First-principles data

Calculations on Ru substituting for Si in 4H-SiC (site 2b, first coordination shell 4 × C, average site–C distance 1.89 Å) with DD-RSH-CAM yield a nearest-neighbour Ru–C distance, charge state -1 of 1.99 Å and a Ru displacement from the ideal lattice site, charge state -1 of 0.02 Å.